Calculated properties

Experiment gives ZnSe (F-43m) a formation enthalpy of -163 kJ/mol (298 K).
Q: What does DFT-r2SCAN give for ZnSe in P42/mnm?
A: The ΔH_f is -0.80 eV atom⁻¹.

Q: What does HSEsol, of the electrons alone, at long wavelengths give for monoclinic sodium yttrium tin sulfide (NaYSnS4) in P2/c?
A: The linear birefringence is 0.493 and the refractive index is 2.213.

Q: What does DFT-HSE06 give for tetragonal gallium nitride in P4_2/mnm?
A: The net spin moment is 0.00 Bohr magnetons per atom.

Q: What does DD-r²SCANH with spin-orbit coupling give for Cs4Sr4(AsO3)3(BO3) in R3?
A: The calculated bandgap is 6.72 eV.

Q: What does r²SCAN+D4 give for the (01-14) surface of Li4Ag2Te3 in P-3m1?
A: The specific surface energy is 0.39 J m⁻².

Q: What does r²SCAN+rVV10 give for W2TeS3 in Cm?
A: The volume is 20.1 Å³/atom.

Q: What does DFT-r2SCAN give for the monoclinic PtVB5P6O26(001) surface in P2?
A: The specific surface energy is 0.79 J m⁻².

Task: estimate the r²SCAN+rVV10 result for CdTe2 in Pa-3.
Answer: net spin moment 0.00 Bohr magnetons per atom

Q: What does DFT-HSE06 give for monoclinic aluminum tungsten oxide (AlWO4) in C2/m (temperature: 300)?
A: The phonon thermal conductivity along c at 300 K from Boltzmann transport calculations with the HSE06 hybrid functional is 25.86 W/mK.

Q: What does DD-r²SCANH with spin-orbit coupling give for CsGeH3 in P21/m?
A: The calculated bandgap is 4.09 eV.

Q: What does DFT-r2SCAN give for HfTa13C7 in P3?
A: The calculated bandgap is 0.00 eV.

Q: What does r²SCAN+U give for orthorhombic Fe2GeO5 in Imm2?
A: The ΔH_f is -1.74 eV atom⁻¹.